Computed values

With r2SCAN, we obtain for the recoil ejection of CuCl from the surface of Cu(100), with half a layer of Cl in fourfold hollows (c(2×2)) (outward kick normal to the surface on all of CuCl including shared ligands, 8 Cu-Cu, 1 Cu-Cl, 3 Cl-Cu bonds to the surface, Cu 1.66 Å below the highest atom, A = 1.01 nm², T = 0 K) an average QTAIM charge of the Cl atoms directly bonded to it before the impulse of -0.53 e and an average QTAIM charge of the Cu atoms directly bonded to it before the impulse of 0.15 e.